Simulation summary

optB86b-vdW run on monolayer Bi2Se3 on a polar monolayer of α-In2Se3, 1×1 on 1×1 cells, the polar layer strained to fit, as the polar layer's dipole switches from away from Bi2Se3 to toward it (remark: not checked against measurements) finished: change in electrostatic potential discontinuity (vacuum above the slab minus vacuum below it) = 2.115 V